DFT results

With r²SCAN, we obtain for tetragonal MnFeAl4 (space group P4/mmm) a formation energy of -0.23 eV/atom.

With r²SCAN, we obtain for monoclinic TiNb5C6 (space group C2/m) a volume per atom of 11.1 Å³/atom.

Calculations on Ba3NiRuIrO9 (space group P-3m1) with r²SCAN yield a ρ of 7.44 g cm⁻³, a formation energy ΔEcp relative to the most competing phases of 12 meV per atom, an E_coh of 5.29 eV/atom and an electronic DOS g(EF) of 0.33 per eV per atom.

Calculations on tetragonal GdNi2P2 (space group I4/mmm) with r²SCAN yield a highest magnetic moment on any atom of 7.03 Bohr magnetons, a saturation magnetic polarisation Js of 0.00 T, an abs((N_↑ − N_↓)/(N_↑ + N_↓)) at EF of 0.00 % and an energy gain of the FM state over the most stable alternative spin configuration of -5 meV per magnetic atom.

With r2SCAN+rVV10, we obtain for monoclinic TlSeS (space group C2) a formation energy of -0.21 eV/atom.

With r2SCAN+U, we obtain for triclinic Mn23FeO32 (space group P-1) a shear modulus G of 51 GPa and an elastic modulus (E) of 136 GPa.

Calculations on orthorhombic SrLa3MgAlO8 (space group Amm2) with HSE06 yield a theoretical bandgap of 4.17 eV.

With the RPA on formation and cohesion (on r2SCAN's orbitals), we obtain for wadsleyite (Mg2SiO4) (space group Imma) an ACFDT-RPA formation energy of -3.12 eV/atom and a cohesive energy E_coh from ACFDT-RPA of 5.55 eV/atom. In the lab, it shows a formation enthalpy of -2142 kJ/mol (β, 298 K, assessed from calorimetry and phase equilibria).